Calculated properties

## Ti7TaN8 [Fm-3m, no. 225]
Eliashberg theory (on r2SCAN's linear response, with PBEsol's spin-orbit correction) results
intrinsic coherence length ξ_0: 29 nm
λ_ep⟨(ħω)²⟩ in r²SCAN, including any correction for spin–orbit coupling: 1285 meV²
logarithmic moment ω_log of the Eliashberg spectral function at the r2SCAN level, after any spin-orbit correction: 28.5 meV